Computed values

a single Ru adatom on the Cu_0.75Zr_0.25 top layer of Cu(100) was studied in r2SCAN+rVV10 (remark: not checked against measurements; a lower route may have been missed; a lower site may have been missed; the adatom is metastable, as it's lower once it enters or rearranges the surface; it may sink or react before it hops; probably depends on the cell's size; the added element's arrangement is assumed), where its hopping diffusion barrier in the easiest direction equals 0.557 eV and its barrier for exchange with a surface atom equals 0.093 eV.
a single Cu adatom on the W_0.75Mo_0.25 top layer of W(110) was studied in r2SCAN+rVV10 (remark: not checked against measurements; the added element's arrangement is assumed), where its hopping diffusion barrier in the easiest direction equals 0.396 eV.